Computed values

crystal	symmetry	system	method	calculated energy gap [eV]	expt.
ordered Si$_{0.5}$Ge$_{0.5}$	P$\bar{6}$m2	-	HSE06 hybrid DFT	0.94	Si0.5Ge0.5 (alloy, amorphous): optical gap 1.45 eV (film, hydrogenated a-Si,Ge:H, about 50 at.% Ge, glow discharge, Tauc plot)
Cs$_2$RbAsF$_6$	Fm$\bar{3}$m	+1.6% [110] uniaxial strain	HSE06 hybrid DFT	5.74	-
Cr3SnGe2	P6/mmm	-	LDA (VWN)	0.00	-
Ni4N	Pm-3m	+2.4% biaxial strain in the (001) plane	HSE06 hybrid DFT	0.00	-
MgZnCl4	I-4	-	DD-r2SCANH	8.49	-
LaGaOSe$_2$	Pbcm	-	r2SCAN meta-GGA	1.93	-
Ti4InC2S	P-6m2	-	MS0	0.00	-
ordered AlP$_{0.2}$Sb$_{0.8}$	I$\bar{4}$	-2.4% isotropic strain within the (001) plane	DD-PBE0	1.42	-
SrThBr6	R-3	+2% biaxial strain in the (0001) plane	B1WC	5.46	-
CdY$_4$Zn$_2$Al	R$\bar{3}$m	-	DFT-LDA	0.00	-
ordered SnS$_{1.5}$Se$_{0.5}$	Ima2	(001) in-plane biaxial strain of -3%, no out-of-plane cell relaxation	DFT-LDA	0.21	-
RbSr$_2$O$_6$At	R$\bar{3}$	-	HSE06 hybrid DFT	3.14	-